DFT results

rev-vdW-DF2//r2SCAN+rVV10 predicts that the reaction O-Ta(NMe2)4* + N2H4 → O-Ta(NMe2)3(NHNH2)* + HNMe2 (co-reactant's ligand exchange; following O-H* + Ta(NMe2)5 → O-Ta(NMe2)4* + HNMe2; the grafted Ta is bonded to one O of the surface) on SiO₂(101) (α-cristobalite, 4.9 single silanols/nm²) (computational cell spanning 1.63 nm^2) (remark: not checked against measurements) has a reactant adsorption energy (negative if bound) of -0.67 eV, a reaction energy after byproduct desorption, relative to the separated reactants of -0.21 eV, a ΔE_rxn (separated reactants → separated products, best site found) of -0.52 eV, an energy of the adsorbed products relative to the separated reactants, prior to desorption of -1.20 eV and a gaseous product desorption energy of 0.99 eV.